Calculated properties

formula & symmetry & case & method & remark & result \\
\hline
4H-elemental silver & P63/mmc, no. 194 & shear strain of +4.5% between the [1-100] and [0001] directions & DFT-PBE & doubtful & strain energy per atom 2.533 meV atom⁻¹ \\
InGaAl4N6 & Cm, no. 8 & biaxial ε_∥ = -1%, (010) plane & PET-MAD-S 1.6 (machine-learned potential) & - & strain energy per atom 2.713 meV atom⁻¹; average in-plane normal stress (+ tensile, − compressive) -3.836 GPa \\